First-principles data

Task: estimate the a photodiode's simulation (drift-diffusion, with HSE06's gap and AMSET on r2SCAN's bands) result for Ca3AlSb3 [Pnma].
Answer: photodiode f<sub>3dB</sub> 3.03 GHz, bandwidth-efficiency product 3.03 GHz, saturation current density J<sub>sat</sub> 167.3 A/cm² and quantum efficiency under 193 nm illumination 100 %

Q: What does r2SCAN give for the (201) surface of ScZr3N4 [Cmmm]?
A: The work function φ is 2.0 eV.

Q: What does r2SCAN give for Pr<sub>2</sub>SbO<sub>2</sub> [I4/mmm]?
A: The lowest principal plasma energy is 0.23 eV, the ratio of the second-largest to the largest principal plasma energy is 1, the total solar absorptance of a smooth, flat surface is 52 %, the luminous transmittance in daylight (200 nm film) is 60 %, the −ε<sub>1</sub>/ε<sub>2</sub> at 555 nm is 0.00 and the optical reflectance for 555 nm light is 8 %.

Q: What does Ziman's formula (on r2SCAN's electron-phonon coupling, with PBEsol's spin-orbit correction) give for Mg<sub>6</sub>Ag<sub>5</sub>Tl [P4/mmm] (spin-orbit: if heavy)?
A: The d ln ρ<sub>e</sub>-ph/dT at T = 300 K (r2SCAN, SOC-corrected where applicable) is 0.349 % per K.